aqueous cleavage of the Si-O bond of SiH(OSiH3)2-OSiH3 (a cluster model of hydrogen silsesquioxane) by water (helped by H3PO4), microsolvated by 3 extra waters, 1 mol/L etchant, associative route by r2SCAN-D4/SMD//B3LYP-D4 (remark: this method missed its lab check; the change with temperature is unreliable) → log10 of the per-bond transition state theory rate in s⁻¹ at 80 °C in 1 M etchant 0.8, log10 of the per-bond transition state theory rate in s⁻¹ at 160 °C in 1 M etchant 1.0
the aqueous cleavage of the Si-Si bond of SiH2(OH)-SiF3 (a cluster model of silicon) by OH⁻, 3 further explicit waters, etchant at 1 mol/L, associative path by DLPNO-CCSD(T)/CBS//B3LYP-D4 plus ωB97M-V/SMD solvation (remark: this method missed its lab check; the change with temperature is unreliable) → log10 of the per-bond transition state theory rate in s⁻¹ at 80 °C in 1 M etchant 4.4
the aqueous cleavage of the Ge-O bond of GeCl(OH)2-OGeH3 (a cluster model of GeO2) by H2O2 (keeping its O-O bond), 3 further explicit waters, etchant at 1 mol/L, associative path by PBE0-D3(BJ)/SMD//B3LYP-D4 (remark: this method missed its lab check; the change with temperature is unreliable) → log10 of the per-bond transition state theory rate in s⁻¹ at 80 °C in 1 M etchant 3.7
Si-H bond cleavage in SiH(SiH3)2-H (Si cluster model) by aqueous F⁻, microsolvated by 3 extra waters, 1 mol/L etchant, associative route by ωB97M-V/C-PCM//B3LYP-D4 (remark: this method missed its lab check; the change with temperature is unreliable) → log10 of the per-bond transition state theory rate in s⁻¹ at 80 °C in 1 M etchant -5.6
NH3 attack on a GeH2(SiH3)-SiH3 cluster representing SiGe with Ge–Si bond rupture in aqueous medium, explicit solvation by 3 extra waters, 1 molar etchant, direct channel, not via an adduct by r2SCAN-D4/SMD//B3LYP-D4 (remark: this method missed its lab check; the change with temperature is unreliable; ωB97M-V's barriers for Ge and SiGe are far above those from measured etch rates) → log10 of the per-bond transition state theory rate in s⁻¹ at 80 °C in 1 M etchant -14.1
aqueous reaction of water with the SiGe model cluster GeHF2-SiH3 that breaks the Ge–Si bond, associative reaction in pure water with 3 more waters included explicitly by r2SCAN-D4/SMD//B3LYP-D4 (remark: this method missed its lab check; the change with temperature is unreliable; ωB97M-V's barriers for Ge and SiGe are far above those from measured etch rates) → per-bond log10 TST rate (rate in s⁻¹) in water alone at T = 80 °C -10.6, per-bond log10 TST rate (rate in s⁻¹) in water alone at T = 160 °C -7.6
HF2⁻-induced Si–Si bond breaking in water at a SiH2-Si edge position of the H-passivated Si10 cage mimicking Si(100), microsolvated by 3 extra waters, 1 mol/L etchant, associative route by PBE0-D3(BJ)/SMD//B3LYP-D4 (remark: this method missed its lab check; the change with temperature is unreliable; rough, as its top isn't a saddle; B3LYP-D4 and ωB97M-V disagree, so the saddle may be misplaced) → log10 of the per-bond transition state theory rate in s⁻¹ at 80 °C in 1 M etchant -3.9
the aqueous cleavage of the Si-Si bond of SiH2(OH)-SiH(SiH3)2 (a cluster model of silicon) by water, 3 further explicit waters, in pure water, direct path with no adduct by ωB97M-V/C-PCM//B3LYP-D4 (remark: this method missed its lab check; the change with temperature is unreliable) → per-bond log10 TST rate (rate in s⁻¹) in water alone at T = 80 °C -2.0, per-bond log10 TST rate (rate in s⁻¹) in water alone at T = 160 °C -0.8
the aqueous cleavage of the Si-O bond of Si(OH)2-O in the ring Si(OH)2O(SiH2O) (a cluster model of strained SiO2) by H3PO4, 3 further explicit waters, etchant at 1 mol/L, associative path by ωB97M-V/C-PCM//B3LYP-D4 (remark: this method missed its lab check; the change with temperature is unreliable) → log10 of the per-bond transition state theory rate in s⁻¹ at 80 °C in 1 M etchant 8.4, log10 of the per-bond transition state theory rate in s⁻¹ at 160 °C in 1 M etchant 7.2
HCl attack on a Si(OSiH3)F2-OSiH3 cluster representing SiO2 with Si–O bond rupture in aqueous medium, 3 extra explicit H2O, [preassociated etchant] = 1 M, associative mechanism by LC-ωPBE-D3(BJ)/SMD//B3LYP-D4 (remark: this method missed its lab check; the change with temperature is unreliable) → decadic logarithm of the Eyring–Polanyi rate per bond in s⁻¹ at 80 °C with the pre-formed etchant complex at 1 mol dm⁻³ -2.4
H3PO4 attack on a Si(NH2)3-NHCH3 cluster representing SiCN with Si–N bond rupture in aqueous medium, microsolvated by 3 extra waters, 1 mol/L etchant, associative route by r2SCAN-D4/SMD//B3LYP-D4 (remark: this method missed its lab check; the change with temperature is unreliable; probably overstates the barrier, as another protonated group would leave first; ωB97M-V's Si-N barriers are far below those from measured etch rates) → log10 of the per-bond transition state theory rate in s⁻¹ at 80 °C in 1 M etchant 5.6, log10 of the per-bond transition state theory rate in s⁻¹ at 160 °C in 1 M etchant 7.1
P–O bond cleavage by H2O in the PSG cluster model PO(OH)2-OSi(OH)3 in aqueous solution, associative reaction in pure water with 3 more waters included explicitly by ωB97M-V/C-PCM//B3LYP-D4 (remark: this method missed its lab check; the change with temperature is unreliable) → per-bond log10 TST rate (rate in s⁻¹) in water alone at T = 80 °C -9.2, per-bond log10 TST rate (rate in s⁻¹) in water alone at T = 160 °C -5.6
the aqueous oxidation of the Ge-S bond of GeH2(OH)-SGeH3 (a cluster model of GeS2) by H2O2, 3 further explicit waters, etchant at 1 mol/L, multistep oxidation by LC-ωPBE-D3(BJ)/SMD//B3LYP-D4 (remark: this method missed its lab check; the change with temperature is unreliable; leaves out a competing branch in which the oxidant splits; B3LYP-D4 and ωB97M-V disagree, so the saddle may be misplaced) → log10 of the per-bond transition state theory rate in s⁻¹ at 80 °C in 1 M etchant -17.1
the aqueous oxidation of the Si-Si bond of SiH2(OH)-Si(OH)3 (a cluster model of silicon) by HO2⁻, 3 further explicit waters, etchant at 1 mol/L, multistep oxidation by LC-ωPBE-D3(BJ)/SMD//B3LYP-D4 (remark: this method missed its lab check; the change with temperature is unreliable) → log10 of the per-bond transition state theory rate in s⁻¹ at 80 °C in 1 M etchant 4.9
aqueous reaction of water with the SiO2 model cluster Si(OH)2F-OSi(OH)3 that breaks the Si–O bond, associative reaction in pure water with 3 more waters included explicitly by LC-ωPBE-D3(BJ)/SMD//B3LYP-D4 (remark: this method missed its lab check; the change with temperature is unreliable) → per-bond log10 TST rate (rate in s⁻¹) in water alone at T = 80 °C 3.4, per-bond log10 TST rate (rate in s⁻¹) in water alone at T = 160 °C 3.4
Si-N cleavage reaction in silicon nitride wet etching by aqueous HF2⁻ (model cluster Si(OH)2F-NHSiH3), microsolvated by 3 extra waters, 1 mol/L etchant, associative route by DLPNO-CCSD(T)/CBS//B3LYP-D4 plus ωB97M-V/SMD solvation (remark: this method missed its lab check; the change with temperature is unreliable; ωB97M-V's Si-N barriers are far below those from measured etch rates) → log10 of the per-bond transition state theory rate in s⁻¹ at 80 °C in 1 M etchant 4.2
splitting of the silicon–hydrogen bond of Si(SiH3)F2–H (a cluster mimicking silicon) by HF dissolved in water, microsolvated by 3 extra waters, 1 mol/L etchant, associative route by r2SCAN-D4/SMD//B3LYP-D4 (remark: this method missed its lab check; the change with temperature is unreliable) → log10 of the per-bond transition state theory rate in s⁻¹ at 80 °C in 1 M etchant 7.1
cleavage of the Si–O bond by aqueous HF2⁻ in the Si(OSiH3)2(OH)-OSiH3 cluster model of SiO2, microsolvated by 3 extra waters, 1 mol/L etchant, associative route by LC-ωPBE-D3(BJ)/SMD//B3LYP-D4 (remark: this method missed its lab check; the change with temperature is unreliable) → log10 of the per-bond transition state theory rate in s⁻¹ at 80 °C in 1 M etchant 3.0
cleavage of the Si–O bond by aqueous OH⁻ in the Si(OH)3-OSi(OH)3 cluster model of SiO2, microsolvated by 3 extra waters, 1 mol/L etchant, associative route by DLPNO-CCSD(T)/CBS//B3LYP-D4 plus ωB97M-V/SMD solvation (remark: this method missed its lab check; the change with temperature is unreliable) → log10 of the per-bond transition state theory rate in s⁻¹ at 80 °C in 1 M etchant 5.9
oxidative attack of H2O2 on the Si–Si bond of SiH2(OH)–SiF3 (a cluster representing silicon) in water, 3 additional explicit water molecules, 1 M etchant, stepwise oxidation by DLPNO-CCSD(T)/CBS//B3LYP-D4 plus ωB97M-V/SMD solvation (remark: this method missed its lab check; the change with temperature is unreliable) → log10 of the per-bond transition state theory rate in s⁻¹ at 80 °C in 1 M etchant 3.1
NH3 attack on a Si(OSiH3)(OH)2-OSiH3 cluster representing SiO2 with Si–O bond rupture in aqueous medium, microsolvated by 3 extra waters, 1 mol/L etchant, associative route by PBE0-D3(BJ)/SMD//B3LYP-D4 (remark: this method missed its lab check; the change with temperature is unreliable) → log10 of the per-bond transition state theory rate in s⁻¹ at 80 °C in 1 M etchant -7.1
HF attack on a Si(NH2)3-N(CH3)SiH3 cluster representing SiCN with Si–N bond rupture in aqueous medium, microsolvated by 3 extra waters, 1 mol/L etchant, associative route by ωB97M-V/C-PCM//B3LYP-D4 (remark: this method missed its lab check; the change with temperature is unreliable; probably overstates the barrier, as another protonated group would leave first; ωB97M-V's Si-N barriers are far below those from measured etch rates) → log10 of the per-bond transition state theory rate in s⁻¹ at 80 °C in 1 M etchant 5.5
SiF3–CH3 + HF2⁻(aq) (Si–C cleavage, low-k SiCOH cluster model), microsolvated by 6 extra waters, 1 mol/L etchant, associative route by r2SCAN-D4/SMD//B3LYP-D4 (remark: this method missed its lab check; the change with temperature is unreliable) → log10 of the per-bond transition state theory rate in s⁻¹ at 80 °C in 1 M etchant -3.3
aqueous cleavage of the Si-N bond of Si(NH2)2F-NHSiH3 (a cluster model of silicon nitride) by water (helped by acetic acid), microsolvated by 3 extra waters, 1 mol/L etchant, associative route by r2SCAN-D4/SMD//B3LYP-D4 (remark: this method missed its lab check; the change with temperature is unreliable; probably overstates the barrier, as another protonated group would leave first; ωB97M-V's Si-N barriers are far below those from measured etch rates) → log10 of the per-bond transition state theory rate in s⁻¹ at 80 °C in 1 M etchant 7.4